Computed values

substrate-free HfO2 film with a thickness of 6 cation layers, cut parallel to the (010) plane of the polar Pca21 crystal, P ∥ c, 1 × (O → 2 Cl) per face, 26 Å² cell / r2SCAN+rVV10 (remark: not checked against measurements) / Δd_1,2/d_bulk (cation layers counted from the surface, average of both surfaces): -0.5 % / Δd_2,3/d_bulk (cation layers counted from the surface, average of both surfaces): 0.2 % / Δd_3,4/d_bulk (cation layers counted from the surface, average of both surfaces): -0.2 %
the gas-phase dissociative ionization e⁻ + SnCl(NH2) → SnCl + NH2⁺ + 2 e⁻ / r2SCAN-D4//ωB97X-D3(BJ) (remark: not checked against measurements) / thermodynamic threshold energy at 0 K: 14.23 eV